Computed values

formula  space group  case  method  remark  result
h-BN  P63/mmc  interstitial H, net spin 0 μB at charge +1 and 1 μB at charge 0  DD-r2SCAN  one charge is never the lowest (negative U); such values missed their lab check  vertical photoluminescence energy for electron capture at charge +1 1.01 eV; vertical photoionization energy for electron emission from charge state 0 5.91 eV; vertical emission energy for radiative capture of a hole by the defect in charge state 0 0.83 eV; vertical optical transition energy for hole ionization at q = +1 5.73 eV
adsorbate-free α-Al₂O₃(11̄02)  -  ordered monolayer of the alcohol C18H38O (R-OH → RO* + H*, R = octadecyl, H* on a surface anion), 4.11 molecules/nm², 1 per cell  r2SCAN+rVV10 on rev-vdW-DF2 geometries  this kind of calculation missed its lab check; such changes were mostly too negative  work function change upon coating (vacuum level shift, no band bending) -0.46 eV
clean Si(001)-2x1  -  reaction Si(SiH3)4(g) → Si(SiH3)3* + SiH3* (dissociative adsorption; the two halves go to facing atoms of two dimer rows) at whichever two nearby dimer atoms give the lowest path (bare Si and bare Si), surface cell area 2.36 nm²  r2SCAN+rVV10  this method missed its lab check on barriers; a barrierless path may exist; a lower path may exist; a spin crossing wasn't calculated; other bonds change too; the saddle covers only part of the step; the saddle may be that of another motion  E_a from the adsorbed state 0.09 eV; saddle-point energy relative to the separated reactants -0.81 eV; ΔE‡_rev 3.63 eV; overall energy barrier (largest rise from any state to a later one) 0.09 eV
amorphous mixed oxide of indium, gallium and zinc in the atomic proportions 10:1:1  -  In atom (bonded to 6 O; to 5 O without the defect; 2.71 Å from the defect) at interstitial H (charge -1; as a hydroxyl; nearest metals In at 2.5 Å, In at 2.6 Å, In at 2.7 Å, In at 2.7 Å and In at 3.0 Å)  LAK on r2SCAN geometries  such values missed their lab check, which had only other elements; a learned potential made the glass; it may ionize in a larger cell; metals trap two of the electrons, and in HSE06 such forms are almost never as stable as charge +1; includes a lasting rearrangement of the glass  ¹¹⁵In quadrupolar coupling constant C_Q 170 MHz
hydrogen-covered germanium (001) 2×1 surface  -  reaction SiCl4(g) + H* → SiCl3* + HCl(g) (exchange with a surface group; the two bonds swap partners) at a surface Sn atom next to Ge, surface cell area 2.56 nm²  rev-vdW-DF2//r2SCAN+rVV10  not checked against measurements  net reaction energy including product desorption, from separated reactants to separated products 0.16 eV
Cu2O  Pn-3m  Cl on O's site, net spin 0 μB at charge +1 and 1 μB at charge 0  DD-r2SCAN  it has rearranged away from the named sites; one charge is never the lowest (negative U); such values missed their lab check  relaxation energy in charge state +1, from the equilibrium geometry of charge state 0 0.86 eV
monoclinic HfO₂(1̄11) fluorinated to 18.3 F atoms/nm²  -  surface Hf atom (bonded to 3 O and 4 F, and to S of the adsorbate; 2.1 Å below the adsorbate-free surface's top heavy atom) beside intact adsorbed H2S, surface concentration Γ = 0.76 nm⁻²  PBEsol ΔSCF on r2SCAN+rVV10 geometries  its lab check passed, but had no case like this; the surface is metastable, as it has a lower form; a bond of the surface opens; less sure for a transition metal in a compound  Hf 4f7/2 chemical shift referenced to the substrate's own Hf 4f7/2 line 0.91 eV
magnesium aluminate spinel  -  Pd incorporated on the Al sublattice (Pd_Al)  DD-RSH-CAM  -  spectral width of the emission at T = 300 K (h⁺ capture, initial q = -1) 0.84 eV
amorphous GaZnO_x (Ga/Zn = 1/1)  -  O atom (bonded to 4 Zn at 1.91 to 2.05 Å), quenched structure 7, no defects  r2SCAN  such values missed their lab check; a learned potential made the glass  ¹⁷O quadrupole coupling constant (C_Q) 2.22 MHz; quadrupole asymmetry parameter η 0.52
tin-doped HfO₂ in the polar Pca2_1 phase, Sn on 6.25% of cation sites  -  (111)-oriented film at +2% epitaxial strain, biaxial, one Hf₃₀Sn₂O₆₄ special quasirandom structure, uniform switching through the t-phase  r2SCAN+rVV10  this method missed its lab check; the tetragonal structure is distorted; real films switch at far lower fields  intrinsic coercive field for forward switching, from the steepest slope of the energy path 12.9 MV/cm; theoretical intrinsic coercivity from the steepest slope of the polarization-reversal path, backward 19.4 MV/cm
amorphous In-Ga oxide (In:Ga = 2:1)  -  O atom (neighbours Ga at 2.01 Å (which has 5 O), In at 2.14 Å (5 O), In at 2.15 Å (6 O), In at 2.37 Å (6 O)), defect-free, quenched sample 4, 1 eV broadening, energy scale calibrated to ZnO's measured peak  r2SCAN with a full core hole  not checked against measurements; a learned potential made the glass  cross section at the 1st of 3 maxima in the O K-edge NEXAFS spectrum 1.14 Mb; X-ray absorption cross-section σ at the 2nd of 3 O K-edge peaks 0.65 Mb; O K-edge XANES intensity at the top of peak 3 of 3 (as a cross section) 0.79 Mb
Cr impurity at the (101̄1) symmetric tilt boundary with [12̄10] tilt axis in hexagonal close-packed Ru  -  solute coverage of one atom per 0.66 nm²  r2SCAN  only its sign was checked against measurements  Rice-Wang change in work of separation per solute atom, solute at its most stable site on either fracture surface (negative if embrittling) -0.09 eV; change in ideal work of separation per area, solute in its most stable free-surface site on either side -0.02 J/m^2
gaseous VI4  -  name: vanadium tetraiodide  binary-encounter-Bethe (BEB) theory on G0W0 levels//ωB97X-D3(BJ)  not checked against measurements  peak electron-impact total ionization cross section (TICS) 25.6 Å²; energy of the electron-impact ionisation cross-section maximum 56 eV
Al3 Ga1 P4  P4̄3m, #215  Au incorporated on the Al sublattice (Au_Al), ordered alloy  DD-RSH-CAM  -  zero-phonon line for electron capture in charge state 0 1.43 eV; structural relaxation energy after a defect of charge 0 captures an electron 0.18 eV; average phonon energy for electron capture in charge state 0 35 meV; lower bound on the HR factor for electron capture at charge 0 5.1; classical ΔE_b for nonradiative electron capture at charge 0 2.16 eV; E_em (radiative e⁻ capture, initial charge 0) 1.25 eV
porous organosilicate glass (SiCOH) with two methyl groups to three Si (modelled as Si27C18O45H54)  -  reaction Si-O + H2S → Si-SH + H-O of one molecule with one Si-O bond, at one 1.63 Å bond picked as typical, with the attacked Si bonded to 3 O and 1 C, and the leaving O to 2 Si at an angle of 143° to the bond, at the transition state  r2SCAN+rVV10  the glass is a bond-switching model  leaving-group distance d(Si–O_lg) at the attacked Si 2.09 Å; separation between the Si under attack and the incoming molecule's S 2.35 Å; d(S_molecule–H_transferred) 2.08 Å; internuclear distance r from the migrating H to the leaving-group O 1.00 Å
amorphous In-Ga-Zn oxide (In:Ga:Zn = 2:3:1)  -  Ga atom (bonded to 4 O at 1.82 to 1.97 Å), defect-free, quenched sample 6  r2SCAN  such values missed their lab check; a learned potential made the glass  NQCC C_Q for Ga-71 26.3 MHz; quadrupole asymmetry parameter η 0.33
pristine Ir(111)  -  C atom (bonded to 3 H and N; one of 4 alike) of intact adsorbed SiMe2(NMe2)2, surface concentration Γ = 0.98 nm⁻²  r2SCAN ΔSCF on r2SCAN+rVV10 geometries  not checked against measurements  E_B(C 1s) + Φ(adsorbate-free surface) − E_B(C 1s, C bonded to 3 H and N in SiMe2(NMe2)2 gas) 0.05 eV
Al(N(CH3)2)2(dmap) adsorbed on Al-terminated Ni2Al3(10-11)  -  dmap: 1-dimethylamino-2-propoxide  optB88-vdW//rev-vdW-DF2  the same calculation in rev-vdW-DF2 missed its lab check  ΔE_ads (negative for stable adsorption) -3.18 eV; ΔE_form, energy zero set by solid Al and CH₄, H₂O, NH₃ and H₂ gases 2.71 eV
(101) surface of α-cristobalite SiO₂ with 4.9 Q³ silanols/nm²  -  band of the bend of OH bonded to Si (mixed with the rock of CH3 bonded to N; antisymmetric N-C stretch of CH3 bonded to N; the higher in wavenumber of 2 such; one mode per cell) at the reacting site after the step O-SiMe3* + ZrCp(NMe2)3 → O-Zr(C5H5)(NMe2)2* + SiMe3(NMe2) (earlier: SiMe3(NMe2) binds at O-H and loses NMe2 as HNMe2), 1.6 nm² supercell  r2SCAN+rVV10  the product may have lower forms  fraction of the band's vibrational character from the assigned motion 52 %
Mn diffusion along the Σ13 (510)[001] symmetric tilt grain boundary in fcc Cu  -  -  RPBE  the same calculation in r2SCAN missed its lab check  Q ∥ [001] (incl. any defect formation) 0.99 eV; Q ∥ [15̄0] (incl. any defect formation) 1.67 eV; change in diffusion activation energy from bulk to boundary (direction of lowest activation energy) -0.65 eV; activation energy of the triple product sδD_gb minus that of bulk diffusion (easiest direction) -1.04 eV
near-interface As dangling bond in Al₂O₃/In₀.₅Ga₀.₅As(110) with two As-Ga back bonds and one As-In back bond  -  1.1 Å into the In0.5Ga0.5As from interface 2, the lower (110) face of In0.5Ga0.5As against Al2O3, total charge -1, reaction: As-H + H in a bond of the channel → bare As + H2  r2SCAN  one path at one site in one model; the reactants have a lower arrangement; the products have a lower arrangement; only H's modes are counted, with one too many at the saddle; not checked against measurements  zero-point energy of the transition state minus that of the reactant state, with hydrogen -0.062 eV; forward-barrier shift from zero-point motion with deuterium -0.044 eV; ZPE(transition state) − ZPE(final state) for hydrogen -0.107 eV; ZPVE correction to the reverse reaction barrier with D -0.076 eV; change in reaction energy due to zero-point energy, for hydrogen 0.045 eV; difference in zero-point energy between products and reactants, with deuterium 0.032 eV
AlHF* → AlF* + H* on Pt(111)  -  -  rev-vdW-DF2  this method puts whole depositions too far uphill  ΔE_r (each adsorbed species calculated separately) -1.45 eV
O_i point defect near the interface of a-HfO₂ on a-Al₂O₃  -  1.5 Å from interface 1 in a-Al₂O₃, bonded to 2 O for q = +2 and to 2 Al + 1 Hf for q = -2  TASK  one site in one model; shallow levels aren't counted  stable charge state q at E_F = E_V (amorphous HfO₂) 0.00 e; q at E_F = E_CBM of amorphous HfO₂ -2 e
tungsten interstitial in amorphous Ga₂O₃  -  q = +5, mean over supercells  r2SCAN+rVV10 on r2SCAN geometries  not checked against measurements; a learned potential made the glass; charge or spin leaves the guest in some cells; a saddle is unconfirmed; a lower path may be missing  migration barrier over 10 Å from the lowest-energy site 7.45 eV
Ge diffusion along the coincidence interface of Rh(111) with Ti-terminated TiN(111)  -  matched at 16:13 surface cells, rotated by 13.9°, TiN strained by -0.4% and -0.4%  r2SCAN  this method missed its lab check; an idealized interface; metastable, as the host can rebuild around the defect  E_segr vs the solute in its ground-state site in bulk Rh (<0 = bound) -0.09 eV
missing N atom near the interface of a SiO₂ film on GaN(11̄00)  -  interface 1, 6.2 Å into GaN, 4×Ga coordination  HSE06  one site in one model  net magnetic moment (spin only) in charge state 0 1 μB; shortest Ga···Ga separation across the vacancy, charge state 0 2.94 Å; largest atomic Hirshfeld spin population, on Ga, charge state 0 0.20 μB
the reaction MoBr4* → MoBr3* + Br* on Si-terminated Mo3Si(110) precovered with 5.9 I per nm²  -  1.35 nm² cell  harmonic transition-state theory on rev-vdW-DF2  this method missed its lab check on clean surfaces' barriers; an adsorbed state may be short-lived; may be too fast, as any rise to the separated fragments isn't counted  base-10 logarithm of the forward reaction rate constant in s⁻¹ at 200 °C 5.5; base-10 logarithm of the forward reaction rate constant in s⁻¹ at 300 °C 6.5; base-10 logarithm of the forward reaction rate constant in s⁻¹ at 400 °C 7.2
tetragonal lead titanate  -  vanadium incorporated on the Pb sublattice  DD-RSH-CAM  -  nearest-neighbor V-O distance (charge state -1) 2.01 Å; displacement of V from the lattice site in charge state -1 0.83 Å
amorphous InZnO_x (In/Zn = 5/1)  -  In atom (bonded to 6 O; 3.25 Å from the defect) at an O vacancy holding two H (charge 0; as two H on metals; the missing O was bonded to 3 In; nearest metals In at 2.0 Å, In at 2.1 Å, In at 2.2 Å, In at 3.3 Å and Zn at 3.3 Å)  r2SCAN  not checked against measurements; a learned potential made the glass; with the core hole its sign may differ  In 1s binding energy shift in the initial-state approximation, relative to the In mean in the pristine film 0.16 eV; ΔE_B(In 1s, initial state) with respect to the same site in the defect-free cell 0.06 eV
aluminum (Al)  Fm3̄m, #225  random substitution of aluminum by rhodium, N_defects/N_sites = 2.9/100  r2SCAN on PBEsol geometries  -  approximate relative contribution of aluminum to the PDOS at E_F 83 %; approximate relative contribution of rhodium to the PDOS at E_F 17 %
B diffusion in bulk Rh  -  -  r2SCAN  this method missed its lab check  relative energy of substitutional B, referenced to the most stable B state there 1.23 eV; energy of interstitial B above the most favourable B configuration there 0.00 eV
amorphous mixed oxide of indium, gallium and zinc in the atomic proportions 5:1:3  -  O atom (bonded to 2 In and 2 Zn; 3.34 Å from the defect) at an O vacancy with one H 3.0 Å away (charge -1; as H on metal; the missing O was bonded to 1 Ga and 2 Zn; the metals nearest to the vacant site are Ga at 1.6 Å, Zn at 1.7 Å, Zn at 2.0 Å, Zn at 3.0 Å and Zn at 3.2 Å)  r2SCAN  not checked against measurements; a learned potential made the glass; it may ionize in a larger cell; metals trap two of the electrons, and in HSE06 such forms are almost never as stable as charge +1; without the cell's charged background, about 0.2 eV higher per unit of positive charge; with the core hole its sign may differ  O 1s binding energy shift in the initial-state approximation, relative to the O mean in the pristine film -0.12 eV; ΔE_B(O 1s, initial state) with respect to the same site in the defect-free cell -0.14 eV